formula, system, method, remark, quadrupole coupling C_Q of ¹⁷O [MHz]
InGaZnO4 in a low-density amorphous state at 5.24 g/cm³, "O atom (bonded to 1 In and 2 Ga; 2.78 Å from the defect) at an O vacancy holding two H (charge 0; as two H on metals; the missing O was bonded to 2 Ga and 1 Zn; nearest metals Ga at 1.7 Å, Ga at 1.9 Å, Zn at 3.4 Å, In at 3.9 Å and Ga at 4.1 Å)", LAK on r2SCAN geometries, such values missed their lab check; a learned potential made the glass, 5.34